Computed values

monoclinic Ni₈GaB₂ (#12) / r²SCAN / imaginary part of the interband dielectric function at 0.5 eV: 117 / imaginary part of the interband dielectric function at 0.75 eV: 68 / imaginary part of the interband dielectric function at 1 eV: 45 / imaginary part of the interband dielectric function at 1.25 eV: 33 / imaginary part of the interband dielectric function at 1.5 eV: 26 / imaginary part of the interband dielectric function at 2 eV: 17
Tm2H4S (R-3m) / r²SCAN / nearest-neighbour Tm–H distance: 2.11 Å / nearest-neighbour Tm–S distance: 2.79 Å
tetragonal CoRhSi (#129) / r²SCAN / unscreened free-electron (Drude) plasma energy: 2.21 eV / lowest plasmon energy ħω_pl: 20.94 eV / solar absorptance at zero transmittance: 48 % / light transmittance τv of a 10 nm layer: 26 % / mean imaginary part of the interband dielectric function from 800 to 2500 nm: 35
monoclinic Ba₂AgBi₂ (#12) / r2SCAN+rVV10 / volume-normalised absorption cross-section of a small spherical particle in water over 400–700 nm: 14 μm²/μm³ / volume-normalised absorption cross-section of a small spherical particle in water over 700–1350 nm: 2.7 μm²/μm³